crystal	symmetry	theory	mixing energy relative to AgGaS₂ and AgGaSe₂ in the I-42d structure [meV/atom]
ordered AgGaSe₁.₅S₀.₅	No. 5	PET-MAD-S 1.6 (machine-learned potential)	2.284